{"formula": "amorphous InGaZnO4 with 6.9 OH per nm²", "case": "reaction HfCl4 → HfCl3* + Cl*, 1.16 nm² cell", "xc": "rev-vdW-DF2//r2SCAN+rVV10", "remark": "r2SCAN+rVV10 missed its lab check on barriers; a lower path may exist; an unconfirmed saddle; includes a rearrangement of the surface; one patch of a glass that a learned potential made; other bonds change too; the adsorbed molecule has a nearly broken bond; the slab has a lower form", "ETS − EIS, with the adsorbed state as initial state (IS) [eV]": 1.30}
{"formula": "B1-SrO/B1-BaO (110) superlattice", "case": "2 and 1 cation planes in turn, stress-free, space group Immm, pseudocubic axes a ≤ b", "xc": "PBEsol on r2SCAN+rVV10 geometries", "remark": "this method missed its lab check", "ε∞ along a": 4.02, "high-frequency dielectric constant along b": 4.02, "optical permittivity ε∞ along c": 4.05}
{"formula": "diamond cubic Si", "case": "nearest-neighbor N_Si–As_Si pair, charge 0, atom: N with 3 Si at 1.83 Å, part of the defect", "xc": "HSE06 ΔSCF on r2SCAN geometries", "remark": "such values missed their lab check; one k-point can split like atoms by about 0.3 eV", "N 1s core-level binding energy shift relative to substitutional N on the Si site in charge state -1 [eV]": 0.44}
{"formula": "Co5 cluster on Cu(100)", "case": "best structure from the search, no reaction with the substrate", "xc": "r2SCAN+rVV10", "remark": "this method missed its lab check; the reference is hcp Co, though this method puts fcc lower", "energy per atom relative to the bulk metal [eV]": 1.02}
{"formula": "C", "sg": "Fd-3m", "case": "in shear on (110) along [1-10], other stresses relaxed", "xc": "DFT (r2SCAN)", "d(C–C) (most elongated C–C bond, shear strain γ = 0%) [angstrom]": 1.541, "d(C–C) (most elongated C–C bond, shear strain γ = 1.4%) [angstrom]": 1.541, "d(C–C) (most elongated C–C bond, shear strain γ = 3.5%) [angstrom]": 1.542, "d(C–C) (most elongated C–C bond, shear strain γ = 7%) [angstrom]": 1.544, "d(C–C) (most elongated C–C bond, shear strain γ = 10.5%) [angstrom]": 1.549, "d(C–C) (most elongated C–C bond, shear strain γ = 14%) [angstrom]": 1.555}
{"formula": "otherwise clean GaAs(001) with the β2(2×4) reconstruction", "case": "reaction AsH2* → AsH* + H* (decomposition of an adsorbed fragment; the group's H moves to a surface As atom that is three or more bonds from its site, and its As atom bonds to a surface Ga atom that is two bonds from its site) at a threefold atom at the trench's edge and the dimer atom that it bears (Ga-AsH2 and As-H), lateral cell area of 2.55 nm²", "xc": "transition-state theory on RPBE//r2SCAN+rVV10", "remark": "r2SCAN+rVV10 missed its lab check on barriers", "log10(k/s⁻¹) at 400 °C": 1.9, "log10(k/s⁻¹) at 550 °C": 3.8, "log10(k/s⁻¹) at 700 °C": 5.1}
{"formula": "supported W_3 cluster on bare β-phase Si3N4(0001)", "case": "best structure from the search, no reaction with the substrate", "xc": "rev-vdW-DF2", "remark": "the same calculation in r2SCAN+rVV10 missed its lab check; the surface is metastable, as it has a lower form", "binding energy per atom relative to isolated adatoms (positive = bound) [eV]": 0.24, "energy per atom relative to the bulk metal [eV]": 1.43, "average binding energy per atom of the supported cluster, free-atom reference (positive = bound) [eV]": 7.30}
{"formula": "amorphous Hf2Si2O5N2", "case": "reaction Hf-N + NH3 → Hf-NH2 + H-N of one molecule with one Hf-N bond, at one 2.06 Å bond picked for a low transition state, with the attacked Hf bonded to 3 O and 2 N, and the leaving N to 4 Hf at angles of 94°, 103° and 136° to the bond", "xc": "rev-vdW-DF2 on r2SCAN+rVV10 geometries", "remark": "not checked against measurements; a learned potential made the glass; the search is unsure in glasses with a metal", "energy of the pre-reaction complex relative to the gas-phase molecule and the bare glass [eV]": -1.25}